Compound	Symmetry	Case	expt.	Theory	Remark	Result
Ti5N2	P-1	neutral Ti vacancy (site 1 of 3), 28-atom cell	-	hybrid DFT (HSE06)	-	density of states within about 0.4 eV of the Fermi level 0.498 states/eV per atom
auricupride (AuCu$_3$)	-	-	-	rMS-RPBEl	-	density of states within about 0.4 eV of the Fermi level 0.296 states/eV per atom
D019 Mn$_3$Ga	#194	-	ordered moment = 2.4 μB (D0_19, for Mn)	hybrid DFT (HSE06)	not the ground state	density of states within about 0.4 eV of the Fermi level 0.460 states/eV per atom; spin polarisation near the Fermi level -47.12 %; largest spin moment on one atom 4.361 μB
A15 Mo$_3$Al	-	Bi$_\text{Mo}$ center, dopant: Bi, 8.33%	-	hybrid DFT (HSE06)	-	density of states within about 0.4 eV of the Fermi level 0.486 states/eV per atom
cubic MnNi$_3$S$_4$	#215	Se$_\text{S}$ center, substitution level 1/16	-	r2SCAN+rVV10+SOC	-	density of states within about 0.4 eV of the Fermi level 0.567 states/eV per atom
triclinic Ba$_3$Au$_8$Sn$_3$	#2	-	-	DFT (r2SCAN)	-	density of states within about 0.4 eV of the Fermi level 0.394 states/eV per atom
trigonal Hf$_3$AlCN	#164	B$_\text{C}$ center, substitution level 1/8	-	hybrid DFT (HSE06)	doubtful: the average over energy may be far from the value at the Fermi level itself, and can even change the other way	density of states within about 0.4 eV of the Fermi level 0.287 states/eV per atom
L12 Ni$_3$Sn	#221	-	-	TM	-	density of states within about 0.4 eV of the Fermi level 0.813 states/eV per atom
tetragonal Sc$_2$ZrIr$_9$	#123	-	-	HSEsol	-	density of states within about 0.4 eV of the Fermi level 0.675 states/eV per atom
tetragonal MgPd$_4$Zn$_3$	#123	neutral Pd$_\text{Mg}$ center, supercell size: 32 atoms	-	hybrid DFT (HSE06)	-	density of states within about 0.4 eV of the Fermi level 0.190 states/eV per atom
Hf3Zr5N8	R-3m	Ti substituting for Zr (site 3 of 3), 1 in 10	-	hybrid DFT (HSE06)	-	density of states within about 0.4 eV of the Fermi level 0.269 states/eV per atom
ZrTiSe4	P2/m	Sc substituting for Ti, 1 in 4	-	rVV10	-	density of states within about 0.4 eV of the Fermi level 0.226 states/eV per atom
tetragonal Ti$_2$WGe$_2$	#127	Zr$_\text{Ti}$ center, substitution level 1/12	-	DFT (r2SCAN)	-	density of states within about 0.4 eV of the Fermi level 0.404 states/eV per atom
monoclinic HfZr$_2$TaSe$_8$	#10	-	-	optB88-vdW	-	density of states within about 0.4 eV of the Fermi level 0.318 states/eV per atom
CoN	F-43m	-	-	rSCAN	-	density of states within about 0.4 eV of the Fermi level 0.716 states/eV per atom
rhombohedral Sc$_2$SiTe	#166	-	-	optB88-vdW	-	density of states within about 0.4 eV of the Fermi level 0.248 states/eV per atom
Mg6Sc11MnSi12	Amm2	-	-	hybrid DFT (HSE06)	-	density of states within about 0.4 eV of the Fermi level 0.297 states/eV per atom; spin polarisation near the Fermi level 8.03 %; largest spin moment on one atom 4.337 μB
orthorhombic HfW$_2$TiO$_8$	#44	N$_\text{O}$ center (site 1 of 4), dopant: N, 12.5%	-	hybrid DFT (HSE06)	doubtful: a missing or small moment may come from starting with too little spin, or none	density of states within about 0.4 eV of the Fermi level 0.196 states/eV per atom
cubic CuAlGe	#216	neutral Al$_\text{i}$ center, supercell size: 24 atoms	-	MS0	-	density of states within about 0.4 eV of the Fermi level 0.274 states/eV per atom
La8As4PSe3	R-3m	-	-	DFT (PBEsol)	-	density of states within about 0.4 eV of the Fermi level 0.352 states/eV per atom
Ti3Pt	Pm-3n	Be substituting for Pt, 1 in 8	-	DFT (LDA)	-	density of states within about 0.4 eV of the Fermi level 1.260 states/eV per atom
hexagonal NbMoCN	#187	neutral Nb$_\text{Mo}$ center, supercell size: 32 atoms	-	DFT (r2SCAN)	-	density of states within about 0.4 eV of the Fermi level 0.376 states/eV per atom
rhombohedral AgSnBi	#166	neutral Ag$_\text{Sn}$ center, supercell size: 24 atoms	-	r2SCAN+SOC	-	density of states within about 0.4 eV of the Fermi level 0.229 states/eV per atom
Y3Sc3C2	C2	-	-	r2SCAN-L	-	density of states within about 0.4 eV of the Fermi level 1.034 states/eV per atom